Simulation summary

Q: What does optB88-vdW give for a neutral Zr vacancy in rock-salt ZrN (Fm-3m, No. 225) (simulation box of 54 atoms)?
A: The density of states within about 0.4 eV of the Fermi energy is 0.279 states/eV per atom.